DFT results

The reaction HfCl4 → HfCl3* + Cl* at a full inhibitor layer of trimethoxy(propyl)silane (bound by Si(nPr)(OMe)3 → SiC5H13O2* + CH2O* + ½ H2; 2.0 per nm²) on W (110), bare (1.48 nm² cell) was studied in r2SCAN+rVV10 (remark: the inhibitors move aside, over an unknown barrier), where its reacting Hf–Cl bond distance at the saddle point equals 3.57 Å and its reacting Cl–W bond distance at the saddle point equals 2.39 Å.
Within r2SCAN+rVV10, the reaction HfCl4 → HfCl3* + Cl* at a full inhibitor layer of (dimethylamino)trimethylsilane (bound by SiMe3(NMe2) + H* → SiC3H9* + C2H7N; 2.5 per nm²), less one molecule per cell, on OH-terminated disordered RuO$_{2}$ layer on Ru(0001) at 3.8 OH/nm², modelling native ruthenium oxide (1.57 nm² cell) (remark: one patch of a glass that a learned potential made) is found to have a reacting Hf–Cl bond distance at the saddle point of 3.24 Å, a reacting Hf–O bond distance at the saddle point of 2.09 Å and a reacting Cl–Ru bond distance at the saddle point of 2.38 Å.
The reaction HfCl4 → HfCl3* + Cl* at a full inhibitor layer of diethyl sulfide (bound by Et2S → C2H5S* + C2H5*; 2.5 per nm²), less one molecule per cell, on bare Ru(0001) (1.57 nm² cell) was studied in r2SCAN+rVV10 (remark: an unconfirmed saddle), where its reacting Hf–Cl bond distance at the saddle point equals 3.47 Å, its reacting Hf–Ru bond distance at the saddle point equals 3.13 Å and its reacting Cl–Ru bond distance at the saddle point equals 3.76 Å.